compound	case	functional	remark	binding energy per interface between layers [meV/Å²]
4-layer MoS2 slab in the AbA CaC AbA BaB configuration	sites lettered from the bottom, anions in capitals	rev-vdW-DF2	not checked against measurements; this method probably binds layers somewhat too strongly	22.69